{"compound": "YbBr2 (ytterbium(II) bromide)", "space_group": "Pbcn, no. 60", "method": "HSE", "remark": "doubtful", "computed smallest direct gap [eV]": 3.064}